Calculated properties

* ZB InP, H-vacancy pair (H_i–V_P), lowest-energy configuration for each charge state: DFT-HSE06 (remark: it may have changed its form) formation energy relative to the unstrained crystal at -2% biaxial strain in the (001) plane, most stable orientation, defect charge +2, Fermi energy at the valence band edge 150 meV
* diamond cubic Si, Ru interstitial defect, lowest-energy configuration for each charge state: DFT-HSE06 (remark: a charge isn't stable at this strain) formation energy relative to the unstrained crystal at -2% biaxial strain in the (001) plane, most stable orientation, defect charge -1, Fermi energy at the valence band edge -126 meV, formation energy relative to the unstrained crystal at +2% biaxial strain in the (001) plane, most stable orientation, defect charge -1, Fermi energy at the valence band edge -201 meV, ΔE_form (-1% strain, uniaxial stress ∥ [110], q = -1, E_F at VBM, most stable orientation) -94 meV, ΔE_form (+1% strain, uniaxial stress ∥ [110], q = -1, E_F at VBM, most stable orientation) -48 meV
* 3C-GaP, interstitial P, lowest-energy configuration for each charge state: DFT-HSE06 (remark: a charge isn't stable at this strain; not checked against measurements) E_f(ε) − E_f(0) for charge state q = 0, biaxial strain ε = -2% in the (001) plane, most favorable orientation 231 meV
* diamond-cubic Ge [Fd-3m], F interstitial defect, lowest-energy configuration for each charge state: DFT-HSE06 (remark: a charge isn't stable at this strain) formation energy relative to the unstrained crystal at -2% biaxial strain in the (001) plane, most stable orientation, defect charge +1, Fermi energy at the valence band edge 314 meV
* zincblende AlAs, arsenic–aluminum divacancy (V_As–V_Al), lowest-energy configuration for each charge state: DFT-HSE06 (remark: it may have changed its form; not checked against measurements) formation energy relative to the unstrained crystal at -2% biaxial strain in the (001) plane, most stable orientation, defect charge -2, Fermi energy at the valence band edge -549 meV, ΔE_form (-1% strain, uniaxial stress ∥ [110], q = -2, E_F at VBM, most stable orientation) -228 meV
* cubic GaAs, H-O pair (H_i–O_As), lowest-energy configuration for each charge state: DFT-HSE06 (remark: it may have changed its form) E_f(ε) − E_f(0) for charge state q = 0, biaxial strain ε = -2% in the (001) plane, most favorable orientation -223 meV